- CaBi3O6 [R-3]: r2SCAN volume per atom 16.1 Å3/atom